crystal  space group  method  excess of the least direct gap over the band gap by DD-r2SCANH [eV]
Zn₂VN₃  Cmc2₁  DD-r2SCANH with spin-orbit coupling  0.17